(0001)-oriented wurtzite AlN between shorted (110)-oriented tungsten electrodes, 8 cation planes thick, bcc W strained to fit the film, abrupt single-domain model, polarized from bottom to top, with one N vacancy in the layer of cation plane 5 from the bottom, one per 42 Å², neutral cell by r²SCAN+rVV10 (remark: not checked against measurements) -> nearest Al-to-vacancy distance (relaxed) 1.92 Å